compound & space group & case & method & volume [A^3/atom] \\
\hline
SnZrSr2O6 & P4/m, tetragonal & - & rigid-ion Morse (force field) & 13.8 \\
V2Cr3N5 & R-3m, rhombohedral & at p = 15 GPa & PBEsol & 8.1 \\
Sr2SeSO2 & Cc, monoclinic & +3% (001) biaxial strain & PBEsol & 21.6 \\
Al4YN5 & C2/m, monoclinic & - & MACE-MPA-0 (machine-learned potential) & 10.3 \\